DFT results

Formula & Space group & Theory & Volume [Å³/atom] \\
\hline
monoclinic La₂MnHfO₆ & P2₁/c, no. 14 & r2SCAN+U & 13.7 \\
monoclinic Ca₃CdZnAs₂S₂ & P2/m, no. 10 & r2SCAN+rVV10 & 22.6 \\
Ni3SiP12 & R-3 & r²SCAN & 15.3 \\
monoclinic Sn₂(OH)Cl₂F₃ & C2/m, no. 12 & r2SCAN+rVV10 & 17.6 \\
orthorhombic Pt₄AlSnGe₂ & Cmc2₁, no. 36 & r²SCAN & 17.0 \\
hexagonal LaIrIn & P6̄2m, no. 189 & r²SCAN & 23.3 \\
orthorhombic Lu₃NbO₇ & C222₁, no. 20 & r²SCAN & 12.7 \\
rhombohedral SrCdO₂ & R3̄m, no. 166 & r²SCAN & 14.8 \\